Mg6SO3Se2 [P1], +3% biaxial strain in the (100) plane by r2SCAN meta-GGA => longest Mg–neighbour distance in the first coordination sphere 2.272 Å, strain perpendicular to the (100) plane -2.055 %
monoclinic CaMg3Se4 (calcium magnesium selenide) [#8], pressure: 1 GPa by r2SCAN meta-GGA => longest Mg–neighbour distance in the first coordination sphere 2.798 Å, volumetric change -9.086 %
monoclinic Mg2CdHgZn2Te6 [#3], -1.2% equibiaxial strain in (001) by HSE06 hybrid DFT => longest Mg–neighbour distance in the first coordination sphere 2.820 Å, strain perpendicular to the (001) plane 1.110 %
monoclinic MgZnPb2Br8 (magnesium zinc lead bromide) [#12], -1.5% [010] uniaxial strain by r2SCAN+D3(BJ) => longest Mg–neighbour distance in the first coordination sphere 2.705 Å, mean transverse strain ε_trans 0.331 %
monoclinic MgAgSe2O6 [#12], +1.2% [100] uniaxial strain by r2SCAN meta-GGA => longest Mg–neighbour distance in the first coordination sphere 2.146 Å, mean transverse strain ε_trans -0.227 %
monoclinic MgZnO2 (magnesium zinc oxide) [#12], -1% [010] uniaxial strain by r2SCAN meta-GGA => longest Mg–neighbour distance in the first coordination sphere 2.121 Å, mean transverse strain ε_trans 0.249 %
monoclinic Mg2Cd2STe3 [#8], pressure: 1.5 GPa by r2SCAN meta-GGA => longest Mg–neighbour distance in the first coordination sphere 2.818 Å, volumetric change -3.242 %
orthorhombic intermetallic Co2RhNi3Mg6 [#71], -1% equibiaxial strain in (001) by r2SCAN meta-GGA => longest Mg–neighbour distance in the first coordination sphere 2.635 Å, strain perpendicular to the (001) plane 0.568 %
monoclinic MgHg3S2Te2 [#6], +0.8% equibiaxial strain in (001) by r2SCAN meta-GGA => longest Mg–neighbour distance in the first coordination sphere 2.426 Å, strain perpendicular to the (001) plane -0.931 %
orthorhombic MgNiO2 (magnesium nickel oxide) [#47], -3% [001] uniaxial strain by HSE06 hybrid DFT => longest Mg–neighbour distance in the first coordination sphere 2.108 Å, mean transverse strain ε_trans 0.749 %
BaMg2O3 [Immm], -2.25% biaxial strain in the (010) plane by DFT (PBEsol) => longest Mg–neighbour distance in the first coordination sphere 2.139 Å, strain perpendicular to the (010) plane 1.715 %
orthorhombic Mg2NiO3 (magnesium nickel oxide) [#71], -1% [100] uniaxial strain by HSE06 hybrid DFT => longest Mg–neighbour distance in the first coordination sphere 2.100 Å, mean transverse strain ε_trans 0.214 %
orthorhombic Mg3Hf2TiIr3Ga3 [#44], +3.6% equibiaxial strain in (001) by r2SCAN meta-GGA => longest Mg–neighbour distance in the first coordination sphere 3.380 Å, strain perpendicular to the (001) plane -4.706 %
MgZnS2 [Pna21], +1% biaxial strain in the (001) plane by r2SCAN meta-GGA => longest Mg–neighbour distance in the first coordination sphere 2.465 Å, strain perpendicular to the (001) plane -0.783 %
MgPb2SnS4 [P2/m], +1.2% uniaxial strain along [100] by r2SCAN meta-GGA => longest Mg–neighbour distance in the first coordination sphere 2.739 Å, mean transverse strain ε_trans -0.337 %
orthorhombic MgCdSSe [#25], pressure: 1.5 GPa by r2SCAN meta-GGA => longest Mg–neighbour distance in the first coordination sphere 2.536 Å, volumetric change -2.517 %
orthorhombic Ba2MgCd3Ge4 (barium magnesium cadmium germanide) [#21], -0.5% equibiaxial strain in (001) by r2SCAN meta-GGA => longest Mg–neighbour distance in the first coordination sphere 2.760 Å, strain perpendicular to the (001) plane 0.407 %
orthorhombic Mg3MoP4 (magnesium molybdenum phosphide) [#31], +1% [100] uniaxial strain by HSE06 hybrid DFT => longest Mg–neighbour distance in the first coordination sphere 2.595 Å, mean transverse strain ε_trans -0.400 %
Mg6Ga3Si2Ge [C2], -2.4% biaxial strain in the (001) plane by r2SCAN meta-GGA => longest Mg–neighbour distance in the first coordination sphere 2.953 Å, strain perpendicular to the (001) plane 1.833 %
orthorhombic Mg2HgZnTe4 (magnesium mercury zinc telluride) [#25] by r2SCAN meta-GGA => longest Mg–neighbour distance in the first coordination sphere 2.796 Å
monoclinic Mg3Te2S [#9], +0.75% equibiaxial strain in (001) by r2SCAN meta-GGA => longest Mg–neighbour distance in the first coordination sphere 2.821 Å, strain perpendicular to the (001) plane -0.572 %
monoclinic MgGa2Se2Te2 [#5], -1% equibiaxial strain in (100) by r2SCAN meta-GGA => longest Mg–neighbour distance in the first coordination sphere 2.804 Å, strain perpendicular to the (100) plane 0.961 %
orthorhombic Mg2CdHgS2Se2 [#25], -1.5% equibiaxial strain in (010) by r2SCAN meta-GGA => longest Mg–neighbour distance in the first coordination sphere 2.557 Å, strain perpendicular to the (010) plane 1.501 %
monoclinic intermetallic Mg2ScPd2 [#12], -0.8% [001] uniaxial strain by DFT (PBEsol) => longest Mg–neighbour distance in the first coordination sphere 3.401 Å, mean transverse strain ε_trans 0.360 %